Simulation summary

[DFT (r2SCAN)] cubic cesium hexafluoroaluminate (#225), +2% [111] uniaxial strain: total energy per atom referenced to zero strain = 0.332 meV/atom, uniaxial stress (tension positive) = 0.222 GPa
[PET-MAD-S 1.6 (machine-learned potential)] ordered CuCl₀.₂₅I₀.₇₅ (#8), +5.4% shear, axes [001] and [010]: total energy per atom referenced to zero strain = 3.003 meV/atom, shear stress = 0.721 GPa
[MACE-MPA-0 (machine-learned potential)] TiCoSi (P-62m), -2% uniaxial strain along [1-100]: total energy per atom referenced to zero strain = 2.666 meV/atom, uniaxial stress (tension positive) = -3.359 GPa
[DFT (r2SCAN)] C (carbon), isolated sheet, uniaxial strain of +3% parallel to the shortest primitive vector: total energy per atom referenced to zero strain = 24.33 meV/atom, 2D uniaxial stress σ (positive in tension) = 9.985 N/m
[PET-MAD-S 1.6 (machine-learned potential)] HfZr₂NbO₈ (#25), +3% [100] uniaxial strain: total energy per atom referenced to zero strain = 7.947 meV/atom, uniaxial stress (tension positive) = 7.510 GPa
[GFN1-xTB (tight binding)] CoPtNi₂Si₄ (#6), +1.6% [100] uniaxial strain, lateral dimensions fixed (remark: doubtful: it relaxed to a cell whose proportions differ from the given one's by over 8%): total energy per atom referenced to zero strain = 2.207 meV/atom, uniaxial stress (tension positive) = 3.180 GPa
[PET-MAD-S 1.6 (machine-learned potential)] PbZrO3 (P4mm), -2.25% biaxial strain in the (001) plane, other dimensions held: total energy per atom referenced to zero strain = 15.84 meV/atom, average in-plane normal stress (+ tensile, − compressive) = -8.127 GPa
[PET-OMAD-S+D3(BJ) (machine-learned potential)] Li₈SiO₆ (octalithium silicate) (#185), +1.5% shear, axes [11-20] and [1-100]: total energy per atom referenced to zero strain = 0.347 meV/atom, shear stress = 0.866 GPa
[DFT (LDA)] ordered InP₀.₅As₀.₅ (#8), -1% [100] uniaxial strain: total energy per atom referenced to zero strain = 0.660 meV/atom, uniaxial stress (tension positive) = -0.806 GPa
[PET-OMat-S+D3(BJ) (machine-learned potential)] LiLaSb₂O₇ (#119), (001) biaxial strain, ε = -3%: total energy per atom referenced to zero strain = 11.80 meV/atom, average in-plane normal stress (+ tensile, − compressive) = -4.349 GPa
[AM05] CsYCdSe₃ (#63), (010) biaxial strain, ε = -2%: total energy per atom referenced to zero strain = 5.957 meV/atom, average in-plane normal stress (+ tensile, − compressive) = -1.556 GPa
[SevenNet-l3i5 (machine-learned potential)] ZrTaNb₂N₄ (#156), +2.4% (0001) biaxial strain, out-of-plane dimension fixed: total energy per atom referenced to zero strain = 27.69 meV/atom, average in-plane normal stress (+ tensile, − compressive) = 15.60 GPa
[r2SCAN+rVV10] trigonal selenium, +1% (0001) biaxial strain, out-of-plane dimension fixed: total energy per atom referenced to zero strain = 0.273 meV/atom, average in-plane normal stress (+ tensile, − compressive) = 0.292 GPa
[PBE+D3(BJ)] Sn₅O₆ (#14), +2% [001] uniaxial strain: total energy per atom referenced to zero strain = 1.353 meV/atom, uniaxial stress (tension positive) = 1.345 GPa
[DFT (LDA)] ZrSnSSe₃ (#156), (0001) biaxial strain, ε = +2%: total energy per atom referenced to zero strain = 8.635 meV/atom, average in-plane normal stress (+ tensile, − compressive) = 2.738 GPa
[SevenNet-0 (machine-learned potential)] SnWO₅ (#6), (001) biaxial strain, ε = -0.75%: total energy per atom referenced to zero strain = 1.530 meV/atom, average in-plane normal stress (+ tensile, − compressive) = -2.345 GPa
[PET-OMat-S (machine-learned potential)] HfZrBi₂Br₂, isolated sheet, under an in-plane biaxial strain of +0.5%: total energy per atom referenced to zero strain = 0.296 meV/atom, average in-plane stress (tensile positive) = 0.241 N/m
[PET-MAD-S 1.6 (machine-learned potential)] macedonite (lead titanate), (001) biaxial strain, ε = +0.8%: total energy per atom referenced to zero strain = 0.802 meV/atom, average in-plane normal stress (+ tensile, − compressive) = 1.191 GPa
[Stillinger-Weber (force field)] wurtzite GaN (P63mc), +4.5% shear strain between [1-100] and [0001]: total energy per atom referenced to zero strain = 7.028 meV/atom, shear stress = 4.337 GPa
[DFT (PBE)] ilmenite-type ZnGeO3 (R-3), +1% biaxial strain in the (10-10) plane, other dimensions held: total energy per atom referenced to zero strain = 2.051 meV/atom, average in-plane normal stress (+ tensile, − compressive) = 3.437 GPa
[PET-OMAD-S+D3(BJ) (machine-learned potential)] ordered RuGe₀.₂₅Si₀.₇₅ (#146), +3% (0001) biaxial strain, out-of-plane dimension fixed: total energy per atom referenced to zero strain = 32.90 meV/atom, average in-plane normal stress (+ tensile, − compressive) = 12.89 GPa
[DFT (PBE)] Hf2ZrNbO8 (Pmm2), -1.5% biaxial strain in the (001) plane: total energy per atom referenced to zero strain = 9.337 meV/atom, average in-plane normal stress (+ tensile, − compressive) = -8.772 GPa
[DFT (PBE)] Sr₂AlTaO₆ (strontium aluminum tantalate) (#12), +3% [010] uniaxial strain, lateral dimensions fixed: total energy per atom referenced to zero strain = 10.58 meV/atom, uniaxial stress (tension positive) = 8.918 GPa
[GFN1-xTB (tight binding)] ordered Sn₀.₂₅Si₀.₇₅ (#42), (010) biaxial strain, ε = -0.75%: total energy per atom referenced to zero strain = 0.957 meV/atom, average in-plane normal stress (+ tensile, − compressive) = -0.803 GPa
[DFT (PBE)] ZrMoS₄, isolated sheet, under an in-plane biaxial strain of +2%: total energy per atom referenced to zero strain = 10.59 meV/atom, average in-plane stress (tensile positive) = 2.355 N/m
[PET-OMat-S+D3(BJ) (machine-learned potential)] α-silicon nitride (#159), -2.4% [0001] uniaxial strain: total energy per atom referenced to zero strain = 7.516 meV/atom, uniaxial stress (tension positive) = -9.581 GPa
[DFT (PBE)] TiSiC2 (P63mc), +3% biaxial strain in the (0001) plane: total energy per atom referenced to zero strain = 24.44 meV/atom, average in-plane normal stress (+ tensile, − compressive) = 10.42 GPa
[Stillinger-Weber (force field)] CdZnSeTe (#160), (0001) biaxial strain, ε = -1.6%: total energy per atom referenced to zero strain = 4.647 meV/atom, average in-plane normal stress (+ tensile, − compressive) = -1.705 GPa
[DFT (r2SCAN)] ordered W₀.₅Mo₀.₅S₂, isolated sheet, uniaxially strained in-plane by +0.75%, normal to a shortest lattice vector: total energy per atom referenced to zero strain = 0.701 meV/atom, 2D uniaxial stress σ (positive in tension) = 1.017 N/m
[DFT (PBEsol)] wurtzite InAs (P63mc), -1% biaxial strain in the (0001) plane: total energy per atom referenced to zero strain = 2.086 meV/atom, average in-plane normal stress (+ tensile, − compressive) = -1.205 GPa
[PET-MAD-S 1.6 (machine-learned potential)] ordered Ga₀.₅Al₀.₅N (#156), (0001) biaxial strain, ε = +2%: total energy per atom referenced to zero strain = 11.47 meV/atom, average in-plane normal stress (+ tensile, − compressive) = 8.173 GPa
[DFT (PBEsol)] HfZrSi2O8 (I-4m2), -3% biaxial strain in the (110) plane (remark: doubtful): total energy per atom referenced to zero strain = 21.51 meV/atom